Simulation summary

We ran harmonic transition-state theory on RPBE//rev-vdW-DF2 on the cleavage of (CH₃)₃CNH₂* into CH₃C(CH₂)(CH₃)NH₂* and H* on the (111) face of rhodium predosed with 2.5 Me-amd per square nanometre (1.57 nm² cell, Me-amd: N,N'-dimethylacetamidinate) (remark: may be too fast, as any rise to the separated fragments isn't counted; the reactant is unbound in this method, so this means little) and found that its log10 of the forward rate constant in s⁻¹ (200 °C) is 3.7, its log10 of the forward rate constant in s⁻¹ (300 °C) is 5.2 and its log10 of the forward rate constant in s⁻¹ (400 °C) is 6.3.

When an H atom (neighbours In at 1.76 Å (which has 4 O), Zn at 2.08 Å (4 O); nearest O at 2.53 and 2.71 Å) at interstitial H (charge -1; as H on metal; nearest metals In at 1.8 Å, Zn at 2.1 Å, Ga at 2.7 Å, Zn at 3.1 Å and Ga at 3.5 Å) in non-crystalline In–Ga–Zn oxide with [In]:[Ga]:[Zn] = 3:2:1 is calculated with LAK on r²SCAN geometries (remark: such values missed their lab check, which had only other elements; a learned potential made the glass; usually not the lowest form at this charge), the quadrupole coupling C_Q of ²H is 0.061 MHz and the field-gradient asymmetry η is 0.14.